r2SCAN with half a core hole predicts that an O atom (of a hydroxyl; neighbours Ga at 1.93 Å (which has 4 O), Ga at 1.98 Å (4 O); H at 0.975 Å; 0.98 Å from the defect) at interstitial H (charge +1; as a hydroxyl; nearest metals Ga at 2.4 Å, Ga at 2.5 Å, Zn at 2.8 Å, In at 3.4 Å and Zn at 3.5 Å) in amorphous phase of In-Ga-Zn-O with 1:3:6 cation stoichiometry (1 eV broadening applied, energy calibrant: measured ZnO peak) (remark: not checked against measurements; a learned potential made the glass) has a peak cross-section of the O K-edge absorption (1st of 3 peaks) of 1.63 Mb, a peak cross-section of the O K-edge absorption (2nd of 3 peaks) of 0.63 Mb and a peak cross-section of the O K-edge absorption (3rd of 3 peaks) of 0.54 Mb.
r2SCAN ΔSCF on r2SCAN+rVV10 geometries predicts that a Si atom (bonded to O and 3 C) of intact adsorbed SiMe3(OMe) on uncovered, distorted (100) face of TaN in its cubic phase (coverage 0.65 × 10¹⁴ cm⁻²) (remark: not checked against measurements; the thin slab distorts; the surface is metastable, as it has a lower form; the slab is probably too thin, so it may be 0.4 eV off; at best metastable, as a reacted form is lower; the hole is probably overscreened in this small cell) has a core-level Si 2p3/2 binding-energy shift (relative to Si bonded to O and 3 C in gaseous SiMe3(OMe), after adding the adsorbate-free surface's work function) of -0.16 eV and a final-state (screening) part of the Si 2p3/2 shift (relative to Si bonded to O and 3 C in gaseous SiMe3(OMe), after adding the adsorbate-free surface's work function) of -1.78 eV.